Computed values

Within LC-ωPBE-D3(BJ)/SMD//B3LYP-D4, the aqueous cleavage of the Si-C bond of SiF3-C≡CH (a cluster model of a low-k film, as made or after a plasma) by OH⁻ (3 further explicit waters, etchant at 1 mol/L, associative path) (remark: this method missed its lab check) is found to have a relative Gibbs energy of the pre-reactive complex (25 °C, separated reactants as zero) of 29.6 kJ/mol, a free energy of intermediate 1 (adduct) at 25 °C with respect to the separated reactants of -87.0 kJ/mol, a Gibbs energy of the second transition state relative to the separated reactants (Si-C breaks, 25 °C) of 9.4 kJ/mol, a Gibbs free energy change at 25 °C from the separated reactants to the second intermediate, with the bond broken and a new group bonded to the central atom of -5.9 kJ/mol and a Gibbs free energy of the product complex relative to the separated reactants at 25 °C of -141.7 kJ/mol.